Simulation summary

crystal  symmetry  functional  result
CuRhNb  I4mm  r2SCAN meta-GGA  Nb 4d PDOS per atom integrated over occupied states 4.2; centroid of the occupied Nb 4d PDOS (E_F = 0) -2.97 eV; Rh 4d PDOS per atom integrated over occupied states 8.3; centroid of the occupied Rh 4d PDOS (E_F = 0) -3.12 eV; Cu 3d PDOS per atom integrated over occupied states 9.6; centroid of the occupied Cu 3d PDOS (E_F = 0) -3.46 eV
ZnMg3O4  P4/mmm  r2SCAN meta-GGA  r2SCAN gap without SOC 3.37 eV